DFT results

When CGePbTe in R3m, no. 160 is calculated with LDA (remark: doubtful: it includes the strain energy of another functional's geometry), the heat of formation is 0.36 eV atom⁻¹.
When S8TiZr3 in Amm2, no. 38 is calculated with SevenNet-0 (machine-learned potential), the heat of formation is -1.29 eV atom⁻¹.
We ran GGA-PBE on Cd2InC in Cmcm and found that its heat of formation is 0.85 eV atom⁻¹.
When AuScTe2 in R3m, no. 160 is calculated with GGA-PBE, the heat of formation is -0.64 eV atom⁻¹.
When AsCa2Rb2Sb in P4mm, no. 99 is calculated with MACE-MPA-0 (machine-learned potential), the heat of formation is -0.83 eV atom⁻¹.
We ran r²SCAN on CoNiSi2 in P4/mmm, no. 123 (remark: doubtful: it includes the strain energy of another functional's geometry) and found that its heat of formation is -0.27 eV atom⁻¹.
We ran MACE-MPA-0 (machine-learned potential) on GeRu2Si in Pmc2_1, no. 26 and found that its heat of formation is -0.42 eV atom⁻¹.
When NbO5Ta in Pm, no. 6 is calculated with GGA-PBE, the heat of formation is -2.77 eV atom⁻¹.